Calculated properties

- zinc-blende indium(III) phosphide [F-43m], +2.25% shear, axes [001] and [110]: r²SCANh calculated electronic band gap 1.5 eV [measured: unstrained InP (cubic (-43m), F-43m): band gap 1.35 eV]
- ZrPt2S2Se4 [Cm]: r²SCAN+D3(BJ) calculated electronic band gap 0.8 eV
- InPd2Te [P-6m2]: DFT-HSE06 calculated electronic band gap 0.0 eV
- beta-V2O5 [P21/m]: rev-vdW-DF2 calculated electronic band gap 1.4 eV [measured: V2O5 (Pmmn): band gap 2.2 eV]
- Cu2CdGeS2Te2 [P1]: DFT-r2SCAN (remark: doubtful: the gap is so narrow that the bands may be crossed or inverted) calculated electronic band gap 0.0 eV
- AgSO3 (silver dithionate) [P2_1/m]: GW (G0W0 from PBEsol) calculated electronic band gap 2.5 eV
- PtHgF6 [R-3]: DFT-HSE06 calculated electronic band gap 3.7 eV
- SbNi2GaO6 [R3]: vdW-DF-cx+U calculated electronic band gap 2.1 eV
- Pd2EuSrAs2 [Imm2]: HISS calculated electronic band gap 0.0 eV
- Cu14MnGe [P4/mmm]: DFT-HSE06 calculated electronic band gap 0.0 eV
- Al5InAs3Sb3 [P3m1]: MS1 calculated electronic band gap 0.8 eV
- Hg6STe5 [P3m1]: DFT-r2SCAN calculated electronic band gap 0.0 eV